Within optB88-vdW//rev-vdW-DF2, the reaction Ir(C2H4)2(acac)* → Ir(C2H4)(acac)* + C2H4* on Ir(211) precovered with 7.7 NH per nm² (1.82 nm² cell, acac: acetylacetonate) (remark: the same calculation in rev-vdW-DF2 missed its lab check on clean surfaces' barriers; the barrier may be far too high, as the path may not begin at the reactant's lowest pose; any barrier to entering the layer is left out) is found to have an energy of the transition state relative to the gas-phase reactant of -1.03 eV.
Within RPBE//rev-vdW-DF2, the loss of one H atom from adsorbed CH$_3$OH to the Ru(10-15) surface, leaving CH$_2$OH* and H*, at a CO precoverage of 8.9 per nm² (simulation cell of 1.35 nm² in the surface plane) (remark: the barrier may be too high, as the path starts above the reactants' lowest state; the layer rearranges into a higher form than its reference, and a lower one may exist; the search may have missed a lower arrangement of the layer; any barrier to entering the layer is left out) is found to have an energy of the transition state relative to the gas-phase reactant of 1.24 eV.
Within r2SCAN+rVV10//rev-vdW-DF2, Mo((CH$_3$)$_3$CN)2(N(CH$_3$)$_2$)2* → Mo((CH$_3$)$_3$CN)(N(CH$_3$)$_2$)2* + (CH$_3$)$_3$CN* on Mo(110) with 4.6 CO/nm² preadsorbed (simulation cell of 1.75 nm² in the surface plane) (remark: the same calculation in rev-vdW-DF2 missed its lab check on clean surfaces' barriers; any barrier to entering the layer is left out) is found to have an energy of the transition state relative to the gas-phase reactant of -4.46 eV.
Within r2SCAN+rVV10//rev-vdW-DF2, the reaction Rh(EtCp)(cod)* → Rh(cyclo[C(CHCH3)CHCHCHCH])(cod)* + H* on Rh(211) precovered with 7.9 O per nm² (1.78 nm² cell, cod: 1,5-cyclooctadiene) (remark: the same calculation in rev-vdW-DF2 missed its lab check on clean surfaces' barriers; the barrier may be too high, as the path starts above the reactants' lowest state; the surface itself rearranges; the layer rearranges into a higher form than its reference, and a lower one may exist; any barrier to entering the layer is left out; the slab's lower magnetic state isn't used) is found to have an energy of the transition state relative to the gas-phase reactant of -0.55 eV.